DFT results

With HSE06+D3, we obtain for a two-dimensional (2D) nanosheet of vanadium oxytrifluoride (space group Cmc2_1) (1 layer) a mean nearest-neighbour distance of 1.675 angstrom, a thickness excluding van der Waals radii of 3.268 angstrom, a cell length a of 5.473 angstrom and a b lattice parameter of 5.701 angstrom.
Calculations on the (10-11) Ag1 Mg4 Pt2 surface (space group R-3m) (11.5 Å film) with DFT-r2SCAN yield a mean nearest-neighbour distance of 2.635 angstrom, a geometric slab thickness excluding atomic radii of 10.59 angstrom and a shortest nearest-neighbor distance of 2.520 angstrom.
Calculations on the (11-20) lithium borocarbide surface (space group P6_3/mmc) (6.9 Å film) with DFT-r2SCAN yield a mean nearest-neighbour distance of 1.728 angstrom, a geometric slab thickness excluding atomic radii of 6.215 angstrom and a shortest nearest-neighbor distance of 1.398 angstrom.
Calculations on the (110) Al5 Co2 Cu1 Ru2 surface (space group P4/mmm) (6.3 Å film) with DFT-PBEsol yield a mean nearest-neighbour distance of 2.469 angstrom, a geometric slab thickness excluding atomic radii of 4.404 angstrom and a shortest nearest-neighbor distance of 2.361 angstrom.
With DFT-r2SCAN, we obtain for the (101) Cu2 Sc2 Sn1 surface (space group P4/mbm) (6.2 Å film) a mean nearest-neighbour distance of 2.544 angstrom, a geometric slab thickness excluding atomic radii of 5.409 angstrom and a shortest nearest-neighbor distance of 2.381 angstrom.
With DFT-PBEsol, we obtain for the (010) Ir1 Te6 V2 surface (space group C2/m) (5.9 Å film) a mean nearest-neighbour distance of 2.509 angstrom, a geometric slab thickness excluding atomic radii of 4.127 angstrom and a shortest nearest-neighbor distance of 2.258 angstrom.
Calculations on a sheet of BiSb2GaSe6 (space group Cm) (3 layers) with rVV10 yield a mean nearest-neighbour distance of 2.684 angstrom, a thickness excluding van der Waals radii of 26.96 angstrom and an average spacing between adjacent layers of 9.820 angstrom.
Calculations on the (101) surface of RhCo2Ni2Al5 (space group P4/mmm) (11.2 Å film) with DFT-PBEsol yield a mean nearest-neighbour distance of 2.431 angstrom, a geometric slab thickness excluding atomic radii of 10.59 angstrom and a shortest nearest-neighbor distance of 2.356 angstrom.